When PrBi2O4Br (space group P4/mmm) is calculated with HSE06 (remark: 4f levels left out), the computed electronic band gap is 2.1 eV.
When Y2Rh4Ge3 (space group Cmce) is calculated with r2SCAN, the absorptive part ε_2 of the interband dielectric function averaged from 800 to 2500 nm is 38.
When alpha-zirconium sulfate is calculated with r2SCAN, the average Bader charge of Zr is 2.87 e, the average Bader charge of S is 4.16 e and the average Bader charge of O is -1.40 e.
We ran r2SCAN on CuIn3 (space group Pnma) and found that its L* is 95, its CIE a* is 0.00, its b* (CIELAB color) is 0.00 and its CIELAB chroma is 0.00.
We ran r2SCAN on La3Sn4Bi (space group I4/mcm) and found that its Sn–Sn nearest-neighbor distance is 2.99 Å and its minimum La–Bi interatomic distance is 3.17 Å.
We ran r²SCAN+rVV10 on C8H7N3O4 (space group P-1) and found that its per-atom electron population of the occupied C(2p) states is 2.3, its band center ε_2p − E_VBM of occupied C states is -6.12 eV, its per-atom electron population of the occupied H(1s) states is 0.5, its band center ε_1s − E_VBM of occupied H states is -7.61 eV, its per-atom electron population of the occupied O(2p) states is 4.7 and its band center ε_2p − E_VBM of occupied O states is -4.57 eV.
We ran r²SCAN+rVV10 on RbGdMgSe3 (space group Cmcm) and found that its density of states effective mass for electrons is 16 m_0, its conduction band effective density of states N_c at room temperature is 1.5e+21 cm^-3, its splitting between the lowest CB and the next like-spin CB is 0.00 eV, its hole effective mass is 1.9 m_0, its hole density-of-states effective mass is 3.3 m_0 and its valence band effective density of states N_v at room temperature is 1.5e+20 cm^-3.
Measurements on SnSe2 (trigonal, P-3m1) find a density of 6.01 g/cm³. When SnSe2 (tin diselenide) (space group Fd-3m) is calculated with r²SCAN+rVV10, the rigidity modulus is 25.2 GPa, the elastic modulus is 62.4 GPa, the negative ratio of transverse to axial strain is 0.24, the calculated density is 5.77 g/cm^3, the inverse volume compressibility is 40.1 GPa and the universal elastic anisotropy (A_U) is 0.49.
We ran r²SCAN+rVV10 on C17H13FO2 (space group P-1) and found that its effective mass of electrons at an angle of 11° to the normal of the ab plane is 3.5 m_0, its electron m* at 15° relative to [110] is 6.8 m_0 and its electron m* at 25° relative to [1−10] is 16 m_0.
We ran r2SCAN on YCo2Al5 (space group Immm) and found that its reflectivity for light of wavelength 450 nm is 49 %, its reflectivity for light of wavelength 550 nm is 51 %, its reflectivity for light of wavelength 633 nm is 51 % and its reflectivity for light of wavelength 650 nm is 51 %.
When Zr4CO (space group Pnc2) is calculated with r2SCAN, the average Bader charge of Zr is 0.95 e, the average Bader charge of C is -2.31 e and the average Bader charge of O is -1.50 e.
We ran r²SCAN+rVV10 on CsCrP2OS6 (space group C2) and found that its CBM effective mass is 7.00 m_0.
We ran r²SCAN+rVV10 on C12H9ClN2O4S (space group Cc) and found that its effective electron mass in the b direction is 3.5 m_0 and its electron effective mass along a is 4.3 m_0.
We ran r2SCAN on Ba3Ti4Nb4O21 (space group C2/c) and found that its CBM effective mass is 0.81 m_0.
When VCl2F2 (space group P2/c) is calculated with r²SCAN+U+rVV10, the electric field gradient V_zz at V is 10.3 ×10²¹ V/m², the EFG asymmetry parameter η at the V site is 0.31, the modulus of the vanadium nuclear quadrupole coupling e²Qq/h is 12.9 MHz, the frequency of the uppermost V NQR line is 2.75 MHz, the electric field gradient V_zz at Cl is 9.23 ×10²¹ V/m² and the EFG asymmetry parameter η at the Cl site is 0.32.
We ran r²SCAN+rVV10 on C10H13Br2N (space group Fdd2) and found that its splitting of the top two valence bands is 0.13 eV.